Calculated properties

Compound  Space group  System  Functional  Formation enthalpy [eV]
Be2N2Sr  #127  neutral Vac_{N} center, N-rich  DFT-r2SCAN  3.80
Ni5Ta3O12  R-3  neutral O vacancy, O-rich  DFT-r2SCAN  3.78